DFT results

Calculations on PrNiGe (praseodymium nickel germanide) [P6<sub>3</sub>/mmc, #194] with PBE yield a modulus of rigidity (G) of 31.2 GPa and a Young's modulus of elasticity of 84 GPa.
With r2SCAN+rVV10, we obtain for intermetallic SrGa<sub>4</sub> [I4/mmm, #139] a modulus of rigidity (G) of 33 GPa and a Young's modulus of elasticity of 84 GPa.